MACE-MPA-0 (machine-learned potential) run on Sr14CaMg (P4/mmm), neutral hydrogen in an interstitial position, 32-atom cell, from the pure elements finished: defect formation energy = -0.78 eV
HSE06 run on ZnAt2 (I-42d), neutral At-on-Zn antisite, 30-atom cell, Zn-rich finished: defect formation energy = 4.33 eV
MS-PBEl run on Hf2CSn (R-3m), neutral interstitial hafnium, 28-atom cell, from the pure elements (remark: doubtful: it includes the strain energy of another functional's geometry) finished: defect formation energy = 4.41 eV
mBEEF run on V5Mn6Al (Immm), neutral manganese vacancy defect (next to 2 Al, 6 Mn and 6 V), 24-atom cell, from the pure elements (remark: doubtful: it includes the strain energy of another functional's geometry) finished: defect formation energy = 2.39 eV
LDA run on Sn4PtSe10 (P-3m1), neutral interstitial selenium, 45-atom cell, from the pure elements (remark: doubtful: it includes the strain energy of another functional's geometry) finished: defect formation energy = 0.43 eV
PBEsol run on Al2GeSiO7 (Cc), neutral oxygen vacancy defect (site 3 of 7), 44-atom cell, from the pure elements finished: defect formation energy = 6.29 eV
PBEsol run on Ba2ZrFeO6 (I4/mmm), neutral oxygen vacancy defect, 30-atom cell, from the pure elements (remark: doubtful: the cell isn't fully relaxed) finished: defect formation energy = 4.13 eV
PBEsol run on La2Pt2Pd4B (I4/mmm), neutral nitrogen in an interstitial position, 36-atom cell, from the pure elements finished: defect formation energy = 0.16 eV
r2SCAN run on ordered Ba0.5Sr0.5Au2 (P6/mmm), neutral strontium vacancy defect, 24-atom cell, from the pure elements finished: defect formation energy = 3.40 eV
LDA run on CsRbK2OI2 (I4mm), neutral interstitial oxygen, 35-atom cell, from the pure elements (remark: doubtful: it includes the strain energy of another functional's geometry) finished: defect formation energy = -1.27 eV
r2SCAN+SOC run on HfTi5N4 (P-1), neutral Ti vacancy (site 2 of 3), 30-atom cell, from the pure elements (remark: doubtful: it includes the strain energy of another functional's geometry) finished: defect formation energy = 3.05 eV
PBEsol run on La2Au4GaSi3 (P-4m2), neutral gold vacancy defect (site 3 of 3), 30-atom cell, from the pure elements finished: defect formation energy = 1.79 eV
PBEsol run on La2Ru3RhGe4 (P-4m2), neutral lanthanum vacancy defect, 30-atom cell, from the pure elements finished: defect formation energy = 4.75 eV
vdW-DF3-opt1 run on SrAuSi (P3m1), neutral silicon vacancy defect, 54-atom cell, from the pure elements (remark: doubtful: it includes the strain energy of another functional's geometry) finished: defect formation energy = 1.17 eV
HSE06 run on HfAuZn4 (P6/mmm), neutral gold vacancy defect, 36-atom cell, from the pure elements (remark: doubtful: it includes the strain energy of another functional's geometry) finished: defect formation energy = 1.84 eV
optB88-vdW run on Sn4Si4C5Ge3 (P1), neutral Si vacancy (site 1 of 4), 32-atom cell, from the pure elements (remark: doubtful: it includes the strain energy of another functional's geometry) finished: defect formation energy = -1.37 eV
LDA run on Y6Si2SbTe3 (P-1), neutral Sb-on-Te antisite (site 1 of 2), 36-atom cell, from the pure elements (remark: doubtful: it includes the strain energy of another functional's geometry) finished: defect formation energy = 0.72 eV
r2SCAN run on HfTiNi2Si2 (R3m), neutral silicon vacancy defect (4-fold site), 24-atom cell, from the pure elements finished: defect formation energy = 4.68 eV
SG4 run on Ti2CF2 (P-3m1), neutral F interstitial, 35-atom cell, from the pure elements (remark: doubtful: it includes the strain energy of another functional's geometry) finished: defect formation energy = -1.88 eV
r2SCAN run on Ti6PtTe2 (P-62m), neutral titanium vacancy defect (11-fold site), 27-atom cell, from the pure elements finished: defect formation energy = 1.29 eV
PBEsol run on Ti3AsN (Cmcm), neutral arsenic vacancy defect, 30-atom cell, from the pure elements finished: defect formation energy = 3.63 eV
vdW-DF2 run on BaAl4Se7 (Pc), neutral aluminum vacancy defect (site 1 of 4), 24-atom cell, from the pure elements (remark: doubtful: it includes the strain energy of another functional's geometry) finished: defect formation energy = 3.79 eV
MACE-MPA-0 (machine-learned potential) run on Li2LaBiSe4 (P2/m), neutral lanthanum vacancy defect, 32-atom cell, from the pure elements finished: defect formation energy = 6.79 eV
GAM run on HfZrN2O (I4mm), neutral nitrogen vacancy defect, 25-atom cell, from the pure elements finished: defect formation energy = 3.25 eV